DFT results

r2SCAN ΔSCF on r2SCAN+rVV10 geometries gives a surface Zn atom (bonded to 3 O, and to S of the adsorbate; 3.3 Å below the adsorbate-free surface's top heavy atom) beside reacted H2S (split into SH (on Zn) and H (on O)) on amorphous InGaZnO4 bearing 6.9 OH groups per square nanometer (areal coverage of 0.86 per square nanometer) (remark: its lab check passed, but had no case like this; one small patch, and a learned potential made the glass; the surface is metastable, as it has a lower form; its calibration, in a metal, may not carry over; other products may be lower) a Zn 2p3/2 core ionization energy (relative to the vacuum level of the surface with no adsorbate, calibrated using one experimental peak) of 1025.92 eV.